Computed values

suspended 4-cation-layer-thick membrane cut parallel to the (110) plane of polar orthorhombic HfO2 (Pmn2_1), indexing cell: 3.4 × 5.1 × 3.8 Å, adsorbates: none; PBEsol on r2SCAN+rVV10 geometries (remark: not checked against measurements); surface energy per unit area (mean of both faces) 1.3 J/m²; energy measured from that of the bulk P21/c monoclinic structure 601.9 meV per cation; bulk energy difference ΔE, parent phase minus monoclinic (P21/c) phase 115.1 meV per cation; unsigned vacuum potential jump ΔV_vac between opposite faces 0.00 eV